{"formula": "Mo", "sg": "Im-3m", "case": "randomly placed Sn atoms on Mo sites, 3.0 per 100 lattice sites", "xc": "LDA on PBEsol geometries", "N(EF) [states/(eV atom)]": 0.57}
{"formula": "ruthenium at the coincidence boundary joining the (110) planes of molybdenum and body-centred cubic tantalum", "case": "solute coverage 1 atom per 0.63 nm², 9:8 coincidence cell, 19.5° rotation, Ta strained 1.1% and 1.1%", "xc": "DFT-r2SCAN", "remark": "this method missed its lab check; an idealized interface, with no sites tried inside the Ta; an atom of the conductor has entered the other material", "solute-induced change in the work of separation per solute atom in the Rice-Wang model, solute on the Mo side after fracture (negative = embrittling) [eV]": 0.01, "W_sep(segregated) − W_sep(clean), solute on the Mo free surface [J/m^2]": 0.00}